First-principles data

We ran r2SCAN on SnAs$_{2}$ [Pnnm, #58] and found that its calculated density is 5.94 g/cm^3, its energy above the lowest-energy combination of other phases is 61 meV per atom, its E$_{coh}$ per atom is 2.99 eV per atom and its DOS(E$_{F}$) is 0.31 per eV per atom. When PtNiP$_{4}$ [P2$_{1}$/c, #14] is calculated with r2SCAN, the calculated density is 7.15 g/cm^3, the energy above the lowest-energy combination of other phases is 24 meV per atom and the E$_{coh}$ per atom is 4.56 eV per atom. We ran r2SCAN on Ac$_{2}$Ge$_{2}$O$_{7}$ [P2$_{1}$/c, #14] and found that its calculated density is 6.57 g/cm^3, its energy above the lowest-energy combination of other phases is 9 meV per atom and its E$_{coh}$ per atom is 5.96 eV per atom. When La2BiV2O8(PO4) [C2/c] is calculated with r2SCAN, the calculated density is 5.81 g/cm^3, the energy above the lowest-energy combination of other phases is 35 meV per atom and the E$_{coh}$ per atom is 6.03 eV per atom. We ran r2SCAN+U on CuK$_{3}$O$_{3}$ [P$\bar{1}$, #2] and found that its calculated density is 3.20 g/cm^3 and its energy above the lowest-energy combination of other phases is -2 meV per atom. We ran r2SCAN+rVV10 on PbSr$_{3}$SeS$_{3}$ [P4/mmm, #123] and found that its calculated density is 4.83 g/cm^3, its energy above the lowest-energy combination of other phases is 13 meV per atom and its E$_{coh}$ per atom is 4.63 eV per atom. We ran r2SCAN on NbTi [Cmmm, #65] and found that its calculated density is 6.57 g/cm^3, its energy above the lowest-energy combination of other phases is 47 meV per atom and its DOS(E$_{F}$) is 1.23 per eV per atom. When In$_{3}$SbSe$_{2}$ [Amm2, #38] is calculated with r2SCAN+rVV10, the calculated density is 4.99 g/cm^3 and the E$_{coh}$ per atom is 3.10 eV per atom. When Sn$_{2}$SbAs$_{3}$ [P$\bar{3}$m1, #164] is calculated with r2SCAN+rVV10, the calculated density is 6.83 g/cm^3, the energy above the lowest-energy combination of other phases is 41 meV per atom, the E$_{coh}$ per atom is 3.18 eV per atom and the DOS(E$_{F}$) is 0.42 per eV per atom. We ran r2SCAN on PtEr$_{2}$BaO$_{5}$ [Pnma, #62] and found that its calculated density is 9.69 g/cm^3 and its energy above the lowest-energy combination of other phases is 46 meV per atom. When GaLa$_{3}$O$_{6}$ [R$\bar{3}$, #148] is calculated with PBEsol, the calculated density is 6.25 g/cm^3 and the energy above the lowest-energy combination of other phases is 118 meV per atom. When Ga$_{2}$Sc [Cmcm, #63] is calculated with BEEF-vdW, the calculated density is 5.48 g/cm^3 and the DOS(E$_{F}$) is 0.50 per eV per atom. When BiRhHf [P6$_{3}$mc, #186] is calculated with r2SCAN+rVV10, the calculated density is 12.78 g/cm^3, the energy above the lowest-energy combination of other phases is 351 meV per atom, the E$_{coh}$ per atom is 5.41 eV per atom and the DOS(E$_{F}$) is 0.56 per eV per atom. When Y4ZrRuRhN [C2] is calculated with r2SCAN, the calculated density is 6.45 g/cm^3, the energy above the lowest-energy combination of other phases is 83 meV per atom, the E$_{coh}$ per atom is 5.68 eV per atom and the DOS(E$_{F}$) is 0.71 per eV per atom. We ran r2SCAN on Pd$_{5}$ZrSi [P4/mmm, #123] and found that its calculated density is 9.86 g/cm^3, its energy above the lowest-energy combination of other phases is -16 meV per atom, its E$_{coh}$ per atom is 5.20 eV per atom and its DOS(E$_{F}$) is 0.25 per eV per atom. When TaTi$_{2}$N$_{3}$ [P6$_{3}$/mmc, #194] is calculated with r2SCAN, the calculated density is 8.95 g/cm^3, the energy above the lowest-energy combination of other phases is 17 meV per atom, the E$_{coh}$ per atom is 7.01 eV per atom and the DOS(E$_{F}$) is 0.32 per eV per atom. We ran r2SCAN+rVV10 on MgBe2Se3 [Cc] and found that its calculated density is 3.91 g/cm^3, its energy above the lowest-energy combination of other phases is 56 meV per atom and its E$_{coh}$ per atom is 4.01 eV per atom. We ran r2SCAN on C$_{14}$H$_{3}$F$_{4}$ [P$\bar{6}$, #174] and found that its calculated density is 1.97 g/cm^3, its energy above the lowest-energy combination of other phases is 48 meV per atom, its E$_{coh}$ per atom is 6.12 eV per atom and its DOS(E$_{F}$) is 0.07 per eV per atom. We ran r2SCAN+rVV10 on Cs2ZnGeTe4 [C2/c] and found that its calculated density is 4.86 g/cm^3, its energy above the lowest-energy combination of other phases is -2 meV per atom and its E$_{coh}$ per atom is 2.92 eV per atom. When BiNi$_{2}$Y$_{5}$ [I4/mcm, #140] is calculated with r2SCAN, the calculated density is 6.39 g/cm^3, the energy above the lowest-energy combination of other phases is 24 meV per atom, the E$_{coh}$ per atom is 4.50 eV per atom and the DOS(E$_{F}$) is 0.85 per eV per atom. We ran r2SCAN on NaSiB$_{3}$ [Pnma, #62] and found that its calculated density is 2.33 g/cm^3, its energy above the lowest-energy combination of other phases is 150 meV per atom and its E$_{coh}$ per atom is 4.86 eV per atom. We ran r2SCAN on GaZnHgCuSeS$_{3}$ [P1, #1] and found that its calculated density is 5.61 g/cm^3, its energy above the lowest-energy combination of other phases is 45 meV per atom and its E$_{coh}$ per atom is 3.13 eV per atom. When brannerite-type magnesium metavanadate [C2/m, #12] is calculated with r2SCAN, the calculated density is 3.65 g/cm^3, the energy above the lowest-energy combination of other phases is 13 meV per atom and the E$_{coh}$ per atom is 5.78 eV per atom. Experimentally, BeTe (F-43m) has a cohesive energy of 3.43 eV per atom (heats of formation). Experimentally, BeTe (zincblende, F-43m) has a density of 5.1 g/cm³. We ran r2SCAN on BeTe [P42/mnm] and found that its calculated density is 4.77 g/cm^3, its energy above the lowest-energy combination of other phases is 70 meV per atom and its E$_{coh}$ per atom is 3.43 eV per atom. We ran r2SCAN on Cu2B2Se3S [C2] and found that its calculated density is 5.37 g/cm^3, its energy above the lowest-energy combination of other phases is 43 meV per atom and its E$_{coh}$ per atom is 4.08 eV per atom. When trifluorosulfonium tetrafluoroborate [P2$_{1}$3, #198] (no spin) is calculated with r2SCAN+rVV10, the calculated density is 2.55 g/cm^3 and the E$_{coh}$ per atom is 4.12 eV per atom. In experiments on Li2Si2O5 (amorphous), the density is 2.347 g/cm³. When Li2Si2O5 [P21/c] is calculated with r2SCAN, the calculated density is 2.56 g/cm^3, the energy above the lowest-energy combination of other phases is 37 meV per atom and the E$_{coh}$ per atom is 5.76 eV per atom. We ran r2SCAN on Sc$_{3}$S$_{2}$Cl$_{2}$ [R$\bar{3}$m, #166] and found that its calculated density is 3.14 g/cm^3, its energy above the lowest-energy combination of other phases is 26 meV per atom, its E$_{coh}$ per atom is 5.11 eV per atom and its DOS(E$_{F}$) is 0.56 per eV per atom. We ran r2SCAN on TiPbSr$_{2}$O$_{6}$ [P2$_{1}$/c, #14] and found that its calculated density is 6.59 g/cm^3, its energy above the lowest-energy combination of other phases is 33 meV per atom and its E$_{coh}$ per atom is 5.47 eV per atom. We ran r2SCAN+U on TiHfO$_{2}$ [Imm2, #44] and found that its calculated density is 9.85 g/cm^3 and its energy above the lowest-energy combination of other phases is 422 meV per atom. We ran r2SCAN on Mg6Pd3Sn [P-3m1] and found that its calculated density is 4.85 g/cm^3, its energy above the lowest-energy combination of other phases is 49 meV per atom, its E$_{coh}$ per atom is 3.06 eV per atom and its DOS(E$_{F}$) is 0.38 per eV per atom. We ran r2SCAN on Cs3Al3Ti4SiO16 [P-42m] and found that its calculated density is 2.94 g/cm^3, its energy above the lowest-energy combination of other phases is 66 meV per atom and its E$_{coh}$ per atom is 6.08 eV per atom.